DFT results

crystal	space group	case	functional	remark	result
HfTiN2	No. 123	-	PET-OMAD-S (machine-learned potential)	-	lowest ω_opt(Γ) (< 0 if imaginary) 206.6 1/cm
InGaS2	-	sheet	PBE	doubtful	E_vac − E_VBM 6.3 eV
Hf3Zr6W4Ni	No. 194	-	PBE	-	magnetization M 0.0 μ_B/atom
CV2	No. 164	(0001) in-plane biaxial strain of +2.25%	PBEsol	without LO-TO splitting	top zone-centre optical mode 675 1/cm